Simulation summary

According to r2SCAN meta-GGA, monoclinic Hf₃Zr₄N₇ (C2/m) has a density of electronic states g(E) within roughly 0.4 eV on either side of the Fermi level of 0.314 states/eV per atom.
At the r2SCAN+D3(BJ)-ATM level, monoclinic Sn₅Ge₆C (Cm) shows a density of electronic states g(E) within roughly 0.4 eV on either side of the Fermi level of 0.109 states/eV per atom.
According to r2SCAN+SOC, a Re-on-Co substitution (Re_Co) in trigonal Co₂AlSi₂ (P3̄m1) (1 in 12) has a density of electronic states g(E) within roughly 0.4 eV on either side of the Fermi level of 0.386 states/eV per atom.
At the HSE06 hybrid DFT level, Si substituting for Al (14-fold site) in Ti2Co4Al3 (P-3m1) (1 in 12) shows a density of electronic states g(E) within roughly 0.4 eV on either side of the Fermi level of 0.210 states/eV per atom, a spin polarization near EF of 75.47 %, a net μ_spin per cell of 21 μB and a maximum local spin moment of 1.719 μB.
At the HSE06 hybrid DFT level, a Ca-on-Sm substitution (Ca_Sm) in tetragonal SmAu₂Si₂ (I4/mmm) (1 in 5) shows a density of electronic states g(E) within roughly 0.4 eV on either side of the Fermi level of 0.410 states/eV per atom, a spin polarization near EF of 41.68 %, a net μ_spin per cell of 22.85 μB and a maximum local spin moment of 5.639 μB.
According to r2SCAN meta-GGA, a neutral Y vacancy in YNiGa (Pnma) (24-atom cell) has a density of electronic states g(E) within roughly 0.4 eV on either side of the Fermi level of 0.633 states/eV per atom.
At the HSE12s level, a Ga-on-Co substitution (Ga_Co) (12-fold site) in triclinic Co₄Al₅Si (P1̄) (1 in 12) shows a density of electronic states g(E) within roughly 0.4 eV on either side of the Fermi level of 0.332 states/eV per atom.
At the HSE06 hybrid DFT level, a Nb-on-Ta substitution (Nb_Ta) in tetragonal HfZrTa₂Ge₂ (I4mm) (1 in 10) shows a density of electronic states g(E) within roughly 0.4 eV on either side of the Fermi level of 0.359 states/eV per atom.